Calculated properties

## tetragonal SrTiO3 in I4/mcm, Co on Ti's site, charge +1, spin 1, about C1 symmetry, nucleus: Sr with 12 O at 2.66 to 2.87 Å, 3.33 Å from the atom with the most spin, mean of 3 alike
PBEsol on HSE06 geometries results
remark: a lower, rearranged state exists; some of the distortion may be the host's own
⁸⁷Sr QCC (eQV_zz/h): 6.23 MHz
net spin within the atom's Voronoi cell: 0.003 electrons